With LDA, we obtain for C₂GaV₃ in P6₃/mmc a density of states within about 0.4 eV of the Fermi level of 0.552 states/eV per atom.
With PBEsol+SOC, we obtain for NpSn3 in P4/mmm a density of states within about 0.4 eV of the Fermi level of 1.463 states/eV per atom, a largest spin moment on one atom of 3.211 μB and a largest orbital moment on one atom, in size of 2.867 μB. Measurements on NpSn3 (AuCu3 type, Pm-3m) find an ordered moment of 0.3 μB (for Np, Mössbauer resonance).
Calculations on C₃VW₄ in I4/mcm with PBEsol yield a density of states within about 0.4 eV of the Fermi level of 0.472 states/eV per atom.
Calculations on Co₃Pu in R3̄m with PBEsol+SOC (remark: doubtful: the run may have ended in a false, metastable or unconverged electronic or spin state) yield a density of states within about 0.4 eV of the Fermi level of 2.527 states/eV per atom, a largest spin moment on one atom of 0.081 μB and a largest orbital moment on one atom, in size of 0.065 μB.
With LAK, we obtain for HfGa2-type Al₂Ti (biaxially strained by +0.75% in the (001) plane) a density of states within about 0.4 eV of the Fermi level of 0.403 states/eV per atom.
Calculations on Al₁₂AuPtSr₂ in I4/mmm with r2SCAN+SOC yield a density of states within about 0.4 eV of the Fermi level of 0.231 states/eV per atom.
With HSEsol, we obtain for Ga2SbNAs2 in P3m1 a density of states within about 0.4 eV of the Fermi level of 0.225 states/eV per atom.
Calculations on Pd₂ScTe₃ in P3̄m1 with TM (remark: doubtful: it relaxed to a cell whose proportions differ from the given one's by over 8%) yield a density of states within about 0.4 eV of the Fermi level of 0.512 states/eV per atom.
Calculations on Al₅Zn in Pmma with HSE06 yield a density of states within about 0.4 eV of the Fermi level of 0.344 states/eV per atom.
With LDA, we obtain for HfRh₈Zn₃ in P3m1 a density of states within about 0.4 eV of the Fermi level of 0.744 states/eV per atom.
Calculations on CoNiSi2 in Pmn21 (+1.8% shear strain between [010] and [001]) with PBEsol yield a density of states within about 0.4 eV of the Fermi level of 0.421 states/eV per atom, an energy relative to the unstrained cell of 1.751 meV/atom and a shear stress of 2.689 GPa.
Calculations on ReS₂Se₂W in Pm with rev-vdW-DF2 yield a density of states within about 0.4 eV of the Fermi level of 0.171 states/eV per atom.